First-principles data

When orthorhombic HfV₂C₂ (Immm) is calculated with r²SCAN, the energy of formation is -0.80 eV per atom.